Calculated properties

compound & system & functional & remark & result \\
\hline
otherwise H-terminated Si(001)-2×1 & band of the symmetric B-H stretch of BH2 bonded to Ge and Si (one mode per cell) at the reacting site after the step BH3(g) → BH2* + H* (at the two atoms of one dimer (bare Si and bare Ge)), cell area 2.4 nm² & PBEsol & the product may have lower forms & mean length of the stretching bonds 1.214 Å \\
amorphous Si3N4 with 4.3 F and 4.3 NH per nm² & band of the Si-F stretch of F bonded to Si (mixed with the Si-N stretch of NH bonded to two Si; motion of the slab's own bonds; the higher in wavenumber of 2 such; 2 modes per cell), cell area 1.2 nm² & r²SCAN+rVV10 & one small patch, and a learned potential made the glass & mean length of the stretching bonds 1.586 Å; Cartesian force constant between the bond's two atoms (along the bond) 30.7 eV/Å²; share of the named motion in the band 54 % \\
α-cristobalite SiO2(101) with 4.9 single silanols per nm² & band of the Hf-O stretch of OH bonded to Hf (mixed with the bend of OH bonded to Hf; the 2nd highest in wavenumber of 3 such; one mode per cell) at the reacting site before the step Hf-O-H* + HfCl4 → Hf-O-HfCl3* + HCl (earlier: HfCl4 binds at O-H and loses Cl as HCl, then H2O replaces the grafted group's Cl with OH, releasing HCl (three times)), 1.6 nm² cell & PBEsol & - & mean length of the stretching bonds 1.989 Å \\
AlN(10-10) with NH2 and H coadsorbed one per site on all first-layer Al and N atoms respectively & band of the symmetric N-H stretch of NH2 bonded to Al (one mode per cell) at the reacting site after the step N-H* + Hf(NEtMe)4 → N-Hf(NEtMe)3* + HNEtMe, cell area 0.9 nm² & PBEsol & the product may have lower forms & mean length of the stretching bonds 1.024 Å \\